DFT results

Compound & Space group & Case & Method & Remark & Result \\
\hline
bare Ir(111) & - & ordered monolayer of the phosphonic acid C10H6F17O3P (R-PO(OH)2 → RPO3H* + ½ H2, R = 1H,1H,2H,2H-perfluorodecyl), 3.14 molecules per nm², 2 per cell & BEEF-vdW on rev-vdW-DF2 geometries & this kind of calculation missed its lab check; such changes were mostly too negative & work function shift relative to the uncoated surface -0.16 eV \\
β-gallia & #12 & Zn$_{Ga}$-Ti$_{Ga}$ associate, net charge +1, electron spin 1/2, host Ga sites with 4 bonds to O averaging 1.84 Å and 6 averaging 2.00 Å, symmetry close to C1 & PBEsol on HSE06 geometries & - & spin population summed over all Ga atoms -0.02 electrons; spin population summed over all O atoms 1.00 electrons; spin population summed over all Ti atoms 0.00 electrons; spin population summed over all Zn atoms 0.01 electrons \\
reaction Rh(C2H4)2(Cp)* → Rh(cyclo[CCHCHCHCH])(C2H4)2* + H* on Rh(211) precovered with 7.3 CO per nm² & - & supercell area of 1.78 nm² & RPBE//rev-vdW-DF2 & an adsorbate's ring lies on the surface, and has nearly left its metal; an adsorbed state may be short-lived; the reactant is unbound in this method, so this means little & reaction barrier measured from the adsorbed reactant 0.59 eV \\
N-decorated O vacancy near the interface of amorphous HfO$_{2}$ on amorphous In$_{2}$O$_{3}$ & - & 2.0 angstroms inside the HfO$_{2}$ (amorphous) from interface 1 & HSE06 & one site in one model; shallow levels aren't counted; the passivant doesn't stay bonded at the defect; the defect moves or rebonds away from this site; includes a wider rearrangement of the stack; a more oxidized form may be more stable & lowest-formation-energy charge state with the Fermi level at the valence band edge of amorphous In$_{2}$O$_{3}$ 5 e; q at E$_{F}$ = E$_{CBM}$ of amorphous In$_{2}$O$_{3}$ 1 e \\
W substituting for Ni at the Σ3 (111)[1-10] symmetric tilt grain boundary in NiAl with the CsCl structure & - & 1 solute atom per 0.57 nm² & PBEsol & not checked against measurements & segregation energy at the most stable site, relative to a substitutional site in bulk NiAl (negative = favorable segregation) -0.38 eV \\
diamond-cubic germanium & #227 & H$_{i}$-Si$_{Ge}$ associate, net spin moment: 0 μB for charge +1, 1 μB for charge 0 & HSE06 & one charge is never the lowest (negative U) & total mass-weighted distortion ΔQ (+1/0) 1.15 amu^½ Å; largest atom displacement on changing charge state, +1/0 0.04 Å \\
a Si vacancy near the interface of Si3N4 on Si(111) & - & 7.0 Å into the Si from interface 1, at a site bonded to 4 Si & TASK & one site in one model; the same calculation in HSE06 missed its lab check & spacing of the (q/q−1) and (q+1/q) charge transition levels, U_eff = ε(q/q−1) − ε(q+1/q), at q = +1 0.18 eV; spacing of the (q/q−1) and (q+1/q) charge transition levels, U_eff = ε(q/q−1) − ε(q+1/q), at q = 0 1.09 eV \\
first intermediate in the aqueous cleavage of the Si-N bond of Si(NHSiH3)F2-NHSiH3 (a cluster model of silicon nitride) by OH⁻ with N(CH3)4⁺ & - & 3 further explicit waters, etchant at 1 mol/L, its parts already together, associative path; at this point: adduct & ωB97M-V/SMD//B3LYP-D4 & - & Wiberg bond index of the Si–N bond to the leaving group 0.70; partial charge on the central Si from IAO population analysis 1.85 e; intrinsic atomic orbital (IAO) charge of the departing nitrogen -1.17 e; Wiberg index of the Si–O bond just formed 0.67 \\
clean, distorted cubic TaN(100) surface & - & surface Ta atom (bonded to 5 N, and to C of the adsorbate; 0.5 Å below the adsorbate-free surface's top heavy atom) beside intact adsorbed acetone, areal coverage of 0.65 per square nanometer & RPBE ΔSCF on r2SCAN+rVV10 geometries & its lab check passed, but had no case like this; the thin slab distorts; the surface is metastable, as it has a lower form; the slab is probably too thin, so it may be 0.4 eV off; its calibration, in a metal, may not carry over & Ta 4f7/2 core-level binding energy (CLBE, Fermi-level reference, aligned to one measured peak) 23.42 eV \\
non-crystalline In–Ga–Zn oxide with [In]:[Ga]:[Zn] = 3:2:1 & - & Ga atom (bonded to 5 O; to 6 O without the defect; 2.39 Å from the defect) at an O vacancy with one H 2.3 Å away (charge -1; as H on metal; the missing O was bonded to 2 In and 2 Ga; the metals nearest to the vacant site are In at 1.8 Å, Ga at 2.2 Å, In at 2.4 Å, Ga at 2.4 Å and In at 2.8 Å) & LAK on r2SCAN geometries & such values missed their lab check; a learned potential made the glass; metals trap two of the electrons, and in HSE06 such forms are almost never as stable as charge +1 & ⁷¹Ga quadrupolar coupling constant C_Q -7.1 MHz \\
Br adsorbed on clean Si(111)-2×2 (adatom and rest-atom structure), 3.9 atoms/nm² & - & reaction 1/2 Br2(g) → Br(surface), 1.53 nm² supercell & HSE06//r2SCAN+rVV10 & r2SCAN+rVV10 missed its lab check on metals & mean ΔE$_{rxn}$ from zero up to this coverage -2.31 eV; mean energy of reaction for raising the coverage from 2.6 per nm² to this value -2.29 eV \\
adsorbate-free rutile-type SnO$_{2}$(110) & - & ordered monolayer of the amine C18H39N (R-NH2 → RNH2*, R = octadecyl), grafting density 4.66 molecules/nm², 2 per simulation cell & rev-vdW-DF2 & this kind of calculation missed its lab check; sensitive to the slab's thickness; such changes were mostly too negative; not every molecule is bonded to the surface & Φ$_{coated}$ − Φ$_{uncoated}$ (step in E$_{vac}$ at zero band bending) -2.20 eV \\
α-aluminium oxide & - & Ge$_{Al}$ defect, net spin moment: 0 μB for charge -1, 1 μB for charge -2 & HSE06 & one charge is never the lowest (negative U); from an extrapolated curve; such values missed their lab check & structural relaxation energy of the q = -2 state from the atomic positions of the q = -1 state 1.83 eV; Huang–Rhys factor in charge state -2, starting from the geometry of charge state -1 61 \\
Zr$_{2}$Al$_{2}$O$_{7}$ in non-crystalline form & - & reaction Zr-O + NH3 → Zr-NH2 + H-O of one molecule with one Zr-O bond, representative Zr–O bond of 2.17 Å, attacked Zr 7-coordinated by O, leaving O bonded to 1 Al and 2 Zr at 97° and 107° to the bond, transition state & r2SCAN+rVV10 & a learned potential made the glass; other bonds change too; the attacked bond doesn't fully break & Zr···O separation of the attacked centre and the leaving atom 2.23 Å; distance between the attacked Zr and the N of the molecule 2.98 Å; N(molecule)–H(transferred) distance 1.57 Å; internuclear distance r from the migrating H to the leaving-group O 1.04 Å \\
reaction Al(N(CH3)2)3* + ZrCp2Cl2* → Al(N(CH3)2)3Cl* + ZrCp2Cl* on Al-terminated D023-ZrAl3(110) & - & - & rev-vdW-DF2 & this method missed its lab check & reaction barrier referenced to the separately adsorbed reactants 1.24 eV \\
Al(acac)(CH3)2 adsorbed on Al/Cu-terminated η2-CuAl(001) (axes b < c < a) & - & acac: acetylacetonate & rev-vdW-DF2 & this method missed its lab check & adsorption energy ΔE$_{ads}$ (exothermic negative) -2.21 eV; formation energy taking Al(s), CH$_{4}$(g), H$_{2}$O(g) and H$_{2}$(g) as the reference states 2.46 eV \\